[rev-vdW-DF2] rhombohedral GeSb2Se2Te2 (R3m), +2% uniaxial deformation along [11-20]: average strain perpendicular to the loading direction = -0.679 %